{"formula": "4H-SiC", "sg": "P63mc", "case": "As on Si's site next to interstitial H, 4H polytype, charge +1, spin 1/2, on the quasi-cubic site of Si, about Cs symmetry, nucleus: C with 3 Si at 1.89 to 1.91 Å and 1 As at 1.92 Å, 1.92 Å from the atom with the most spin, mean of 2 alike", "xc": "PBEsol on HSE06 geometries", "remark": "this charge is never the stable one", "carbon-13 contact hyperfine coupling [MHz]": 14.7, "axial component b of the carbon-13 hyperfine tensor (A∥ = a + 2b) [MHz]": 5.98, "net spin within the atom's Voronoi cell [electrons]": 0.060}